Calculated properties

Compound  Space group  Case  Theory  Result
Sn$_3$N$_4$  P31c  [1$\bar{1}$00] axis strained by +2.4%, remaining dimensions unchanged  PBEsol  mean distance to the nearest neighbour 2.043 Å; shortest distance from Sn to its first shell of neighbours 2.037 Å; longest distance from Sn to its first shell of neighbours 2.078 Å
ordered PbSi$_{0.5}$Ge$_{1.5}$  P3m1  with the lattice vectors of Sn$_2$SiGe$_3$  PBE  mean distance to the nearest neighbour 2.540 Å; mean distance from the Pb site to its 4 nearest neighbours 2.814 Å
Fe2AlO4 spinel  Fd-3m  +1.2% shear strain between [001] and [110]  PBEsol  mean distance to the nearest neighbour 1.875 Å; shortest distance from Fe to its first shell of neighbours 2.067 Å; longest distance from Fe to its first shell of neighbours 2.073 Å
ZrSeTe  -  2D slab, with the lattice vectors of MoSeTe  r2SCAN  mean distance to the nearest neighbour 2.716 Å; height between the outermost atoms 3.844 Å; mean distance from the Zr site to its 6 nearest neighbours 2.768 Å